Simulation summary

We ran DFT-r2SCAN on HfTi5C2N4 (Pmm2) and found that its lattice constant a is 3.062 Å, its lattice constant b is 4.314 Å and its lattice constant c is 9.189 Å.